Simulation summary

ωB97M-V/SMD//B3LYP-D4 with no outer waters run on aqueous [NbO(C2H4NO2)(OH)3]⁻, distorted octahedral, singlet, ligand bound by 1 amine N and 1 carboxyl O; ligand, in any protonation state: glycinate finished: WBI of the Nb–O bond to the ligand's carboxyl group = 0.29, ligand amine N–Nb Wiberg bond order = 0.32, Nb–oxo Wiberg bond index = 1.77, lowest Nb–OH Wiberg bond index = 0.69, maximum Nb–OH Wiberg bond index = 0.79